Computed values

crystal	space group	functional	remark	energy relative to the composition-weighted average of SrMgO2 and SrCoO2 in their P3121 forms [meV per atom]
Sr3Mg2CoO6	C2	SCAN+rVV10	doubtful: it includes the strain energy of another functional's geometry	-3.598